First-principles data

Q: What does r²SCAN+rVV10 give for Pd cluster with 4 atoms on Al(111) (lowest-energy 2D structure, lying flat)?
A: The minimum Pd-Pd interatomic distance in the cluster is 2.84 Å, the nearest-neighbour distance to surface Al is 2.39 Å, the total Hirshfeld spin moment of the cluster is 0.0 Bohr magnetons and the metal–support adhesion energy of the whole cluster, with the free cluster held in its adsorbed shape (positive if bound) is 13.72 eV.